Calculated properties

Task: estimate the mBEEF result for Al<sub>2</sub>Cu<sub>4</sub>Nb<sub>5</sub>Rh<sub>4</sub>Ti in Fmm2, orthorhombic (remark: doubtful: it includes the strain energy of another functional's geometry).
Answer: energy of mixing ΔE<sub>mix</sub> (reference states: Ti<sub>3</sub>Rh<sub>2</sub>Cu<sub>2</sub>Al and Nb<sub>3</sub>Rh<sub>2</sub>Cu<sub>2</sub>Al, both in space group Pmm2) -3.123 meV per atom